First-principles data

r2SCAN meta-GGA run on diamond cubic Si in Fd-3m, S on Si's site next to Sn on Si's site, in its lowest form at each charge finished: (2+/+) CTL above the VBM = 0.28 eV, pressure coefficient of the (+2/+1) charge transition level with respect to the valence band edge = -3 meV/GPa, pressure derivative of the (+2/+1) level depth below the conduction-band minimum = -14 meV/GPa
LAK + defect scattering theory run on HfSi2 in Cmcm, V(Hf)-O(i) pair (remark: not checked against measurements; another form may be the real one; another form has nearly the same energy) finished: orientationally averaged specific residual resistivity (dilute limit) = 77.9 μΩ cm per at.%
DD-PBE0 run on an interstitial O2 molecule in amorphous In-Ga-Zn oxide (In:Ga:Zn = 2:1:1), at a site beside a void where it rests at charge 0 as a triplet O2 molecule, with O bonded to In at 2.56 Å, and O bonded to no metal, Fermi level at the conduction band minimum, against O2 gas (remark: a learned potential made the glass; not checked against measurements, and a related check on crystals missed; without dispersion; one site in one model) finished: formation energy in charge state 0 = 1.09 eV, formation energy in charge state -1 = -0.08 eV, formation energy in charge state -2 = -0.93 eV
HSE06 hybrid DFT run on α-quartz SiO2 in P3_221, Hf(Si)-Al(Si) pair, spin-1/2 center with charge 0 and roughly C1 symmetry (remark: HSE06, which gave the structure, may spread the hole too far) finished: net unpaired spin on all aluminum atoms combined = -0.01 electrons, net unpaired spin on all hafnium atoms combined = 0.00 electrons, net unpaired spin on all oxygen atoms combined = 1.02 electrons, net unpaired spin on all silicon atoms combined = 0.00 electrons